2H beta-gallium monoselenide, ruthenium substituting for gallium (RuGa), substituted fraction x = 1/16 by DFT-LDA (remark: doubtful: the moment doesn't fit the electron count, so bands are partly filled on this k-mesh) -> total spin magnetic moment of the cell 0.778 μ_B, maximum local spin moment 0.411 μ_B